Calculated properties

compound; system; theory; valence band maximum below the vacuum level [eV]
beta-NaFeO2-type ZnGeN2; (100) surface plane, 10.8 Å film; HSE06@PBE; 6.4